Computed values

compound & symmetry & functional & result \\
\hline
Sr₃Co₂Ni₄P₆ & Immm, No. 71 & r2SCAN & main component V_zz of the EFG tensor at Co -2.88 ×10²¹ V/m²; (V_xx − V_yy)/V_zz at the Co site 0.37; Co quadrupolar coupling constant C_Q (absolute value) 29.2 MHz; frequency of the uppermost Co NQR line 6.17 MHz; main component V_zz of the EFG tensor at Ni 1.16 ×10²¹ V/m²; (V_xx − V_yy)/V_zz at the Ni site 0.48 \\
BiHfNbO₆ & P4₂nm, No. 102 & HSE06 & calculated smallest direct gap 3.47 eV; calculated band gap with SOC 3.26 eV; calculated direct gap E_g,dir with spin-orbit coupling included 3.31 eV \\